Simulation summary

Compound & Case & Method & Remark & ¹⁷O quadrupolar coupling constant C_Q [MHz] \\
\hline
reduced-density amorphous InGaZnO$_4$ (ρ = 5.24 g cm⁻³) & O atom (bonded to 2 In and 2 Zn at 1.94 to 2.43 Å), sample 7, generated by quenching, no defect introduced & LAK on r2SCAN geometries & such values missed their lab check; a learned potential made the glass & 2.10 \\